| Crystal | Case | Method | IAO-derived charge on the tellurium atom [e] | IAO-based charge of coordinated citrate [e] | net charge on the oxo O atom from IAO population analysis [e] | Mean IAO charge of the hydroxo ligands [e] | max q_IAO(H) [e] |
|---|---|---|---|---|---|---|---|
| [TeO(C6H5O7)(OH)3]²⁻(aq) | octahedral, singlet, ligand bound by 1 alcohol O and 1 carboxyl O, protonated at carboxyl O; ligand, in any protonation state: citrate | ωB97M-V/SMD//B3LYP-D4 with no outer waters | 2.78 | -2.22 | -1.07 | -0.50 | 0.415 |